Al2CdLaPt2 in P-3m1 by LDA => ΔHf -0.86 eV atom⁻¹
TiZn2Sb in P4/mmm by HSE06 => minimum optical phonon frequency ω_min at the Γ point (imaginary modes negative) 98.56 1/cm